DFT results

Compound	Case	Theory	Remark	Peak shear stress between the layers [MPa]	C11 component of the monolayer's 2D stiffness tensor [N/m]	C12 component of the monolayer's 2D stiffness tensor [N/m]
bilayer HfSe2 in antiparallel alignment as it slides from the AbC AcB to the AbC BaC configuration	in-plane lattice strained +4% along both axes, site letters run upward, cations lowercase and anions uppercase	r²SCAN+rVV10	not checked against measurements	239	61.7	6.8